With DD-PBE0 on HSE06 geometries, we obtain for a lithium-for-magnesium substitution next to a nitrogen-for-oxygen substitution in MgO (charge 0, spin 1, about C2v symmetry, nucleus: Mg with 5 O at 2.03 to 2.12 Å and 1 N at 2.19 Å, 2.19 Å from the atom with the most spin, mean of 4 alike) (remark: the isotropic part lacks core polarization) an isotropic ²⁵Mg hyperfine coupling a of 1.52 MHz and an axial ²⁵Mg hyperfine coupling b (A∥ = a + 2b) of -0.54 MHz. With DD-PBE0 on HSE06 geometries, we obtain for a magnesium-for-aluminum substitution next to a zirconium-for-aluminum substitution in alpha-Al2O3 (charge -1, spin 1/2, about C1 symmetry, nucleus: Mg with 6 O at 1.92 to 2.13 Å, part of the defect, 2.83 Å from the atom with the most spin) (remark: the isotropic part lacks core polarization) an isotropic ²⁵Mg hyperfine coupling a of 0.18 MHz and an axial ²⁵Mg hyperfine coupling b (A∥ = a + 2b) of -0.21 MHz. Calculations on antisite boron on the nitrogen sublattice next to a magnesium-for-boron substitution in h-BN (space group P63/mmc) (at the measured lattice, charge 0, spin 1/2, about C1 symmetry, nucleus: Mg with 3 N at 1.92 to 2.15 Å, part of the defect, 2.28 Å from the atom with the most spin) with r²SCAN on HSE06 geometries (remark: the isotropic part lacks core polarization) yield an isotropic ²⁵Mg hyperfine coupling a of -17.3 MHz and an axial ²⁵Mg hyperfine coupling b (A∥ = a + 2b) of -1.92 MHz. With r²SCAN on HSE06 geometries, we obtain for a beryllium-for-aluminum substitution next to a magnesium-for-aluminum substitution in AlN (charge 0, spin 1, about C1 symmetry, nucleus: Mg with 4 N at 1.99 to 2.21 Å, part of the defect, 3.8 Å from the atom with the most spin) (remark: the isotropic part lacks core polarization) an isotropic ²⁵Mg hyperfine coupling a of 2.41 MHz and an axial ²⁵Mg hyperfine coupling b (A∥ = a + 2b) of -1.08 MHz. With DD-PBE0 on HSE06 geometries, we obtain for a cadmium-for-gallium substitution next to a magnesium-for-gallium substitution in GaN (charge 0, spin 1, about Cs symmetry, nucleus: Mg with 4 N at 2.02 to 2.06 Å, part of the defect, 2.06 Å from the atom with the most spin) (remark: the isotropic part lacks core polarization) an isotropic ²⁵Mg hyperfine coupling a of 2.31 MHz and an axial ²⁵Mg hyperfine coupling b (A∥ = a + 2b) of -0.29 MHz.